First-principles data

Compound	Case	Theory	Shortest P–Mg separation, defect charge -2 [angstrom]	Displacement of P from the lattice site in charge state -2 [angstrom]
rutile magnesium fluoride	P at the F position (PF)	DD-RSH-CAM	2.31	1.02